First-principles data

Task: estimate the ωB97M-V//ωB97X-D3(BJ) result for gaseous RuF2(CO)4 (name: tetracarbonyldifluororuthenium).
Answer: proportion of Ru 4d character in the extra electron's orbital at the fragmented anion geometry 46 %, proportion of C 2p character in the extra electron's orbital at the fragmented anion geometry 18 %, proportion of C 2s character in the extra electron's orbital at the fragmented anion geometry 14 %, proportion of O 2p character in the extra electron's orbital at the fragmented anion geometry 8 %, proportion of F 2p character in the extra electron's orbital at the fragmented anion geometry 8 % and fraction of the fragmented anion's excess-electron orbital lying outside the occupied free-atom shells 5 %